Within DFT-r2SCAN, the (110) surface of WRu2Ga (space group P4/mmm) (8.4 Å film) is found to have a surface formation energy of 2.37 J/m2. Within r2SCAN+SOC, NbW<sub>4</sub>Mo (space group Cmm2, no. 35) is found to have a N(E) within ~0.2 eV of E<sub>F</sub> of 0.410 states/eV per atom. Within BEEF-vdW, Ti<sub>3</sub>W<sub>4</sub> (space group R-3m, no. 166) is found to have a N(E) within ~0.2 eV of E<sub>F</sub> of 1.141 states/eV per atom. Within DFT-HSE06, Ba2GaSe (space group P21/m) is found to have a calculated energy band gap of 0.00 eV. Within DFT-r2SCAN, GaAl<sub>2</sub>As<sub>3</sub> (space group Pm, no. 6) is found to have a lattice constant a of 6.946 Å, a b-axis length of 4.015 Å and a cell length c of 9.825 Å. Neutral Va<sub>Ni</sub> (site 3 of 4) in Y<sub>3</sub>Ni<sub>8</sub>Ag (space group Cm, no. 8) (36-atom cell, from the pure elements) was studied in BEEF-vdW (remark: doubtful: it includes the strain energy of another functional's geometry), where its E<sub>f</sub> equals 1.70 eV. Cu substituting for Pb in PbO (space group I4/m) (1 in 12) was studied in DFT-HSE06 (remark: doubtful: it includes the strain energy of another functional's geometry), where its substitutional energy equals 1.12 eV. Al<sub>Hf</sub> in NaCl-type HfC (1 in 16) was studied in DFT-PBEsol, where its N(E) within ~0.4 eV of E<sub>F</sub> equals 0.191 states/eV per atom. Within MACE-MPA-0 (machine-learned potential), α-PbO<sub>2</sub>(010) surface (5.9 Å film) is found to have a surface formation energy of 0.82 J/m2. Within r2SCAN+rVV10, a neutral Mn vacancy in orthorhombic MnNiGe (space group Pnma) (24-atom cell) is found to have a N(E) within ~0.4 eV of E<sub>F</sub> of 0.506 states/eV per atom, a spin polarization ratio near the Fermi energy of -23.28 %, a net spin magnetization integrated over the cell of 23.79 Bohr magnetons and a largest atomic spin magnetic moment of 3.718 Bohr magnetons. The (11-20) surface of Y2SSeH2 (space group P-3m1) (7.5 Å film) was studied in HISS, where its calculated min. direct gap equals 3.368 eV. Within DFT-r2SCAN, Mn<sub>Rh</sub> in Ba<sub>6</sub>RhPd<sub>2</sub>Au (space group R3, no. 146) (1 in 4) is found to have a lattice constant a of 7.999 Å, a cell length c of 21.48 Å, an average nearest-neighbor distance at the 7-coordinate dopant site of 3.297 Å and a volumetric strain based on volume per atom of 1.438 %.